| Formula | System | Theory | Remark | ETS(covered) − ETS(clean), both relative to the gas phase [eV] |
|---|---|---|---|---|
| reaction N2H4* → 2 NH2* on Mo(321) precovered with 1.2 PhEt per nm² | 1.67 nm² cell, PhEt: ethylbenzene | RPBE//rev-vdW-DF2 | the clean surface's cell may differ in width | 0.32 |
| the reaction Ru(PhEt)(chd)* + O* → Ru(chd)* + cyclo[C(CH2CH3)(O)CHCHCHCHCH]* on Ru(0001) precovered with 5.0 O per nm² | 1.59 nm² cell, PhEt: ethylbenzene, chd: 1,3-cyclohexadiene | optB88-vdW//rev-vdW-DF2 | the same calculation in rev-vdW-DF2 missed its lab check on clean surfaces' barriers; the clean surface's value is doubtful; only an estimate, as no saddle converged; the clean surface's cell may differ in width | 0.81 |